At the HSE level, AlSiCN in Pmc21 (carriers: holes) shows a hole mass in HSE06, in the lightest direction of 0.41 mₑ, an assured density-of-states mass of the holes in HSE06 of 1.22 mₑ, a complexity factor of the holes in HSE06 of 1.7, an assured complexity factor of the holes in HSE06 of 1.7 and a least vertical distance from the holes' band to the next, near its edge, in HSE06 of 0.04 eV.

At the HSE level, CuAlTe2 in Pmc21 (carriers: holes) shows a hole mass in HSE06, in the lightest direction of 0.24 mₑ, a hole mass in HSE06, in the heaviest direction of 0.91 mₑ, an assured density-of-states mass of the holes in HSE06 of 0.43 mₑ, a complexity factor of the holes in HSE06 of 1.0, an assured complexity factor of the holes in HSE06 of 1.0 and a least vertical distance from the holes' band to the next, near its edge, in HSE06 of 0.10 eV.